harmonic transition-state theory on r2SCAN+rVV10//rev-vdW-DF2 predicts that the reaction Mo((CH3)3CN)2(N(CH3)2)2* → Mo(CH3C(CH2)(CH3)N)((CH3)3CN)(N(CH3)2)2* + H* on Mo(110) precovered with 9.1 O per nm² (slab cell with a surface area of 1.75 nm²) (remark: the same calculation in rev-vdW-DF2 missed its lab check on clean surfaces' barriers; may be too fast, as any rise to the separated fragments isn't counted) has a base-10 logarithm of the reaction probability per incident gas molecule at 300 °C, if not blocked by the layer of 0.0.
harmonic transition-state theory on rev-vdW-DF2 predicts that the reaction Ru(PhEt)(chd)* → Ru(cyclo[C(CHCH3)CHCHCHCHCH])(chd)* + H* on Ru(0001) precovered with 3.8 NH per nm² (1.59 nm² cell, PhEt: ethylbenzene, chd: 1,3-cyclohexadiene) (remark: this method missed its lab check on clean surfaces' barriers; any barrier to entering the layer is left out; may be too fast, as any rise to the separated fragments isn't counted) has a base-10 logarithm of the reaction probability per incident gas molecule at 300 °C, if not blocked by the layer of 0.0.